Formula; Space group; System; Functional; Remark; Result
Co; Fm-3m; (111) slab, 16.0-Å-thick slab; LDA; -; "electronic density of states near the Fermi level (within about 0.2 eV) 1.107 states/eV per atom; near-EF spin polarization -66.36 %; highest spin magnetic moment among all atomic sites 1.649 Bohr magnetons"
Ru3Rh; Pmmn; (010) surface, 8.6 Å film; PBEsol; -; electronic density of states near the Fermi level (within about 0.2 eV) 1.329 states/eV per atom
TiW4; C2/m; (100) slab, 12.8-Å-thick slab; PBE; -; electronic density of states near the Fermi level (within about 0.2 eV) 0.683 states/eV per atom
CoB; Pnma; -; PW91; doubtful; electronic density of states near the Fermi level (within about 0.2 eV) 0.173 states/eV per atom
MoReS2Te2; Cm; nanosheet, layer count 2; PBE; -; electronic density of states near the Fermi level (within about 0.2 eV) 0.428 states/eV per atom
NbPS; Immm; (001) slab, 12.0-Å-thick slab; LDA; -; electronic density of states near the Fermi level (within about 0.2 eV) 0.321 states/eV per atom
RuO2; P42/mnm; (001) slab, 7.8-Å-thick slab; PBEsol; -; electronic density of states near the Fermi level (within about 0.2 eV) 0.515 states/eV per atom
Ru; Fm-3m; (111) slab, 13.0-Å-thick slab; LDA; -; electronic density of states near the Fermi level (within about 0.2 eV) 1.215 states/eV per atom
Ta2N; P-31m; (10-10) surface, 9.1 Å film; r2SCAN; -; electronic density of states near the Fermi level (within about 0.2 eV) 0.622 states/eV per atom
TaRu2Al; P4/mmm; (110) slab, 8.7-Å-thick slab; PBEsol; -; electronic density of states near the Fermi level (within about 0.2 eV) 0.583 states/eV per atom
1T-TaSe2; P-3m1; nanosheet, 1 layer thick; r2SCAN; -; electronic density of states near the Fermi level (within about 0.2 eV) 0.563 states/eV per atom
VSi2; -; (0001) film, about 11 Å thick, with Ti for the outermost V; PBE; doubtful; electronic density of states near the Fermi level (within about 0.2 eV) 0.744 states/eV per atom
Ni3In2Sb2; Cm; (010) slab, 6.1-Å-thick slab; PBE; -; electronic density of states near the Fermi level (within about 0.2 eV) 0.611 states/eV per atom
HfTa2C3; Immm; (001) slab, 9.6-Å-thick slab; PBE; -; electronic density of states near the Fermi level (within about 0.2 eV) 0.362 states/eV per atom
BeZrB; -; (11-20) thin film, ~8 Å thick, indexed on the ordered crystal's axes, outermost Be replaced by Ga; PBEsol; -; electronic density of states near the Fermi level (within about 0.2 eV) 0.498 states/eV per atom
PtPdGeSi; Pmn21; (100) slab, 5.3-Å-thick slab; PBE; -; electronic density of states near the Fermi level (within about 0.2 eV) 0.451 states/eV per atom
L12-ordered Fe3Pt; -; (111) slab, 4.2-Å-thick slab; PBEsol; -; "electronic density of states near the Fermi level (within about 0.2 eV) 1.272 states/eV per atom; highest spin magnetic moment among all atomic sites 2.773 Bohr magnetons"
W2Ag; Fmmm; -; WC; -; "electronic density of states near the Fermi level (within about 0.2 eV) 0.708 states/eV per atom; mean Fermi speed 5.063 10⁵ m/s"
NiFe; R-3m; (10-10) surface, 5.7 Å film; LDA; -; "electronic density of states near the Fermi level (within about 0.2 eV) 1.161 states/eV per atom; near-EF spin polarization -70.21 %; highest spin magnetic moment among all atomic sites 2.956 Bohr magnetons"
HfMoN2; P-6m2; -; LDA; -; "electronic density of states near the Fermi level (within about 0.2 eV) 0.445 states/eV per atom; mean Fermi speed 4.601 10⁵ m/s"
ZrSeTe; P3m1; -; r2SCAN; -; "electronic density of states near the Fermi level (within about 0.2 eV) 0.181 states/eV per atom; mean Fermi speed 3.941 10⁵ m/s"
BaSi; Cmcm; (001) surface, 4.1 Å film; PBE+D3(BJ); -; electronic density of states near the Fermi level (within about 0.2 eV) 1.133 states/eV per atom
GeGaSbTe4; R3m; nanosheet, 1 layer thick; rev-vdW-DF2; doubtful; electronic density of states near the Fermi level (within about 0.2 eV) 0.218 states/eV per atom
Ni3Fe; -; (111) thin film, approximately 8 Å thick; revPBE; -; "electronic density of states near the Fermi level (within about 0.2 eV) 0.799 states/eV per atom; highest spin magnetic moment among all atomic sites 2.934 Bohr magnetons"
zinc blende GaBi; -; (110) slab, 13.4-Å-thick slab; PBEsol; doubtful; electronic density of states near the Fermi level (within about 0.2 eV) 0.047 states/eV per atom
fcc Pt; -; (110) slab, 4.2-Å-thick slab; r2SCAN; -; electronic density of states near the Fermi level (within about 0.2 eV) 2.455 states/eV per atom
MnP-type VAs; Pnma; -; PBE; -; electronic density of states near the Fermi level (within about 0.2 eV) 0.610 states/eV per atom
In2PSb; R-3m; (11-20) slab, 6.0-Å-thick slab; PBEsol; -; electronic density of states near the Fermi level (within about 0.2 eV) 0.672 states/eV per atom
rock salt NbC; Fm-3m; (110) slab, 6.3-Å-thick slab; r2SCAN; doubtful; electronic density of states near the Fermi level (within about 0.2 eV) 0.421 states/eV per atom
WMoN2; P3m1; (11-20) slab, 4.4-Å-thick slab; PBE; -; electronic density of states near the Fermi level (within about 0.2 eV) 0.484 states/eV per atom
RuNiAl2; -; (110) thin film, approximately 10 Å thick; PBEsol; -; electronic density of states near the Fermi level (within about 0.2 eV) 0.526 states/eV per atom
TiW2; C2/m; (001) surface, 9.0 Å film; r2SCAN+SOC; -; electronic density of states near the Fermi level (within about 0.2 eV) 0.895 states/eV per atom